{"compound": "Ba6RhIn2", "space_group": "No. 14", "method": "r2SCAN", "number of electrons in occupied 5p states per In atom": 3.2, "barycentre of the filled part of the In 5p band referenced to the Fermi energy [eV]": -0.71}
{"compound": "Ca4MgSi2N6", "space_group": "No. 70", "method": "r2SCAN", "Bader volume averaged over Ca sites [Å^3]": 12.5, "Bader volume averaged over Mg sites [Å^3]": 5.8, "Bader volume averaged over Si sites [Å^3]": 3.3, "Bader volume averaged over N sites [Å^3]": 18.8}
{"compound": "Ti4NiZn5", "space_group": "P4/mmm", "method": "r2SCAN", "net magnetic moment μ [Bohr magnetons per atom]": 0.0}
{"compound": "NbWMo2", "space_group": "No. 71", "method": "r2SCAN", "worst-axis ρ0λ [×10⁻¹⁶ Ω m²]": 11.0}
{"compound": "MnN", "space_group": "No. 59", "method": "r2SCAN", "volume [Å³/atom]": 12}
{"compound": "Cs2NiRh2Se4", "space_group": "No. 69", "method": "r²SCAN+rVV10", "formation energy [eV/atom]": -0.7}
{"compound": "Sr6Bi2SbN", "space_group": "P21/c", "method": "r²SCAN+rVV10", "electron density-of-states effective mass [m0]": 0.14, "effective conduction band density of states (300 K) [cm^-3]": 1.3e+18, "splitting between the lowest and second-lowest conduction bands [eV]": 0.50, "mh* [m0]": 1.8, "density-of-states mass md* for holes [m0]": 2.0, "300 K effective density of valence-band states NV [cm^-3]": 7e+19}
{"compound": "Cs2PbGeO4", "space_group": "No. 59", "method": "r²SCAN shifted to the HSE06 gap+SOC", "refractive index n (λ → ∞)": 1.90, "ion-clamped dielectric constant": 3.60, "n(589 nm)": 1.95, "Δn(λ → ∞)": 0.056, "Δn(589 nm)": 0.070, "Abbe no.": 21}
{"compound": "SrCu12", "space_group": "No. 139", "method": "r2SCAN", "plasma frequency [eV]": 5.24, "√⟨v_F²⟩ [×10⁵ m/s]": 6.96, "product of resistivity and mean free path [×10⁻¹⁶ Ω m²]": 13.5, "plasma frequency along the direction where it is lowest [eV]": 4.56, "maximum plasma frequency [eV]": 5.55, "resistivity × MFP along the best axis [×10⁻¹⁶ Ω m²]": 12.4}
{"compound": "C37H28O4", "space_group": "I-4", "method": "r²SCAN+rVV10", "ab-plane hole mass [m0]": 15, "c-axis hole effective mass [m0]": 4.8}
{"compound": "CdGeIrO6", "space_group": "No. 163", "method": "HSE06", "theoretical direct gap Eg^dir [eV]": 1.67}
{"compound": "Y3N2S", "space_group": "P-3m1", "method": "r2SCAN", "mean net atomic charge of Y from Bader analysis [e]": 1.85, "mean net atomic charge of N from Bader analysis [e]": -2.03, "mean net atomic charge of S from Bader analysis [e]": -1.49}
{"compound": "MgCo4In6", "space_group": "No. 121", "method": "r2SCAN", "volume [Å³/atom]": 19}
{"compound": "LiTl2ScCl6", "space_group": "Fm-3m", "method": "r²SCAN+rVV10", "volume [Å³/atom]": 24}
{"compound": "TiMnRh2", "space_group": "No. 123", "method": "r2SCAN", "closest Mn–Rh contact distance [Å]": 2.65, "closest Ti–Rh contact distance [Å]": 2.65}
{"compound": "Rh3IrZn", "space_group": "C2/m", "method": "r2SCAN", "total spin moment (SOC included) [μB per formula unit]": 0.11}